Compound & System & Functional & Remark & Quadrupole coupling C_Q of ¹¹⁵In [MHz] & Field-gradient asymmetry η \\
\hline
reduced-density amorphous InGaZnO$_{4}$ (ρ = 5.24 g cm⁻³) & In atom (with a share of the trapped electrons; neighbours O at 2.09, 2.17, 2.23 and 2.46 Å; nearest metal In at 2.96 Å; 2.99 Å from the defect) at interstitial H (charge -1; as a hydroxyl; nearest metals Ga at 2.5 Å, In at 2.6 Å, Zn at 2.8 Å, In at 3.0 Å and In at 3.1 Å) & LAK on r²SCAN geometries & such values missed their lab check, which had only other elements; a learned potential made the glass; metals trap two of the electrons, and in HSE06 such forms are almost never as stable as charge +1 & -162 & 0.63 \\